Calculated properties

DFT-LDA gives Mg3As2 in Pn-3m (+2.4% biaxial strain in the (001) plane) an elastic strain energy of 8.549 meV per atom and a mean biaxial stress (tension positive) of 2.453 GPa.
PET-MAD-S 1.6+D3(BJ) (machine-learned potential) predicts that GeSiO4 in P321 (+1% uniaxial strain along [0001]) has an elastic strain energy of 0.988 meV per atom and an axial stress under uniaxial loading (tensile positive) of 1.908 GPa.
DFT (PBE) predicts that CuP2 in P21/c, no. 14 (+1.5% [010]/[001] shear strain) has an elastic strain energy of 0.867 meV per atom and a shear stress of 1.118 GPa.
PET-OMAD-S (machine-learned potential) predicts that ordered In0.2Ga0.8P0.6As0.4 in R3m, no. 160 (ε_[0001] = +2%, uniaxial) has an elastic strain energy of 3.424 meV per atom and an axial stress under uniaxial loading (tensile positive) of 2.448 GPa.
PET-OMat-S (machine-learned potential) gives TaVC2 in R-3m, no. 166 (ε_[0001] = +1.5%, uniaxial) an elastic strain energy of 2.802 meV per atom and an axial stress under uniaxial loading (tensile positive) of 5.818 GPa.
DFT (PBE) gives ordered Mg0.2Zn0.8O in Cm, no. 8 (ε_biax = -2.4% in the (100) plane) an elastic strain energy of 8.476 meV per atom and a mean biaxial stress (tension positive) of -4.441 GPa.
PET-OMat-S+D3(BJ) (machine-learned potential) predicts that chalcopyrite InCuSe2 (ε_biax = +0.5% in the (001) plane) has an elastic strain energy of 0.210 meV per atom and a mean biaxial stress (tension positive) of 0.264 GPa.
DFT (PBE) predicts that PtPdNi2Si4 in Pm (-3.6% biaxial strain in the (010) plane, other dimensions held) (remark: doubtful) has an elastic strain energy of 44.04 meV per atom.
SevenNet-0 (machine-learned potential) predicts that WBi2O6 in Aea2, no. 41 (ε_[001] = -1.6%, uniaxial) has an elastic strain energy of 1.489 meV per atom and an axial stress under uniaxial loading (tensile positive) of -2.106 GPa.
rigid-ion Morse (force field) predicts that SnTi2Ba3O9 in Amm2, no. 38 (ε_[001] = +0.8%, uniaxial) (remark: doubtful) has an elastic strain energy of 0.607 meV per atom and an axial stress under uniaxial loading (tensile positive) of 1.864 GPa.
MEAM (force field) gives PtCu3 in C2/m (-2.25% biaxial strain in the (100) plane, other dimensions held) an elastic strain energy of 16.92 meV per atom and a mean biaxial stress (tension positive) of -10.11 GPa.
PET-MAD-S 1.6+D3(BJ) (machine-learned potential) gives zinc-blende CdS (+1.5% biaxial strain in (111), no Poisson relaxation) an elastic strain energy of 4.980 meV per atom and a mean biaxial stress (tension positive) of 2.027 GPa.